Simulation summary

## freestanding (111)-oriented ZrO2 thin film 5 cation layers thick, cut from the ferroelectric orthorhombic Pca2_1 phase, polar axis c, with 1 × (O²⁻ added on the positive face and O²⁻ taken off on the negative face) per 46 Å² cell
PBEsol on r2SCAN+rVV10 geometries results
remark: not checked against measurements; includes the effect of the field from its faces' net charge
surface excess energy per unit area relative to the parent crystal, averaged over both sides: 1.278 J/m²
ΔE_tot w.r.t. the bulk P21/c phase: 417.2 meV per cation
energy change relative to the bare film per pair of surface charges added (negative = favorable): -0.077 eV